Compound & Case & Functional & Remark & Orders of magnitude by which the uptake rate on Si₃N₄ exceeds that on SiO₂ at 150 °C & Orders of magnitude by which the uptake rate on Si₃N₄ exceeds that on SiO₂ at 250 °C & Orders of magnitude by which the uptake rate on Si₃N₄ exceeds that on SiO₂ at 350 °C \\
\hline
amorphous Si3N4 with 4.3 NH2 and 4.3 NH per nm² versus amorphous SiO2 with 4.1 OH per nm² & initial uptake of dicarbonyl(methylcyclopentadienyl)(nitrosyl)molybdenum with no inhibitor, precursor at 10 Pa & transition-state theory on r2SCAN+rVV10 (no better than guessing on published processes) & this method missed its lab check on sticking probabilities; first steps on ideal surfaces, not a film's selectivity; one patch of a glass that a learned potential made; the slab has a lower form; this approach missed its lab check on selectivity & 2.0 & 1.5 & 1.2 \\